Computed values

Crystal	Symmetry	Method	Result
CdSc2O4	#227	r2SCAN meta-GGA	high-frequency dielectric constant 4.20; lowest optical phonon frequency at Γ 127 cm⁻¹; highest phonon frequency at Γ with the non-analytical term correction 656 cm⁻¹
LuPaO4	#141	r2SCAN meta-GGA	high-frequency dielectric constant 5.09; lowest optical phonon frequency at Γ 111 cm⁻¹; highest phonon frequency at Γ with the non-analytical term correction 674 cm⁻¹
HfSnO4	#65	r2SCAN meta-GGA	high-frequency dielectric constant 4.18; lowest optical phonon frequency at Γ 121 cm⁻¹; highest phonon frequency at Γ with the non-analytical term correction 778 cm⁻¹
magnesium bromide chloride (MgBrCl)	#164	r2SCAN meta-GGA	high-frequency dielectric constant 2.88
Ra7Ba25O32	#221	r2SCAN meta-GGA	high-frequency dielectric constant 3.89; lowest optical phonon frequency at Γ 49 cm⁻¹; highest phonon frequency at Γ with the non-analytical term correction 407 cm⁻¹
pyrite-type zinc disulfide	-	r2SCAN meta-GGA	high-frequency dielectric constant 7.54; lowest optical phonon frequency at Γ 77 cm⁻¹; highest phonon frequency at Γ with the non-analytical term correction 502 cm⁻¹
RbNaMg2H6	P4/mmm	r2SCAN meta-GGA	high-frequency dielectric constant 3.37; lowest optical phonon frequency at Γ 63 cm⁻¹; highest phonon frequency at Γ with the non-analytical term correction 1608 cm⁻¹
NaLuO2	#141	r2SCAN meta-GGA	high-frequency dielectric constant 3.56; lowest optical phonon frequency at Γ 91 cm⁻¹; highest phonon frequency at Γ with the non-analytical term correction 577 cm⁻¹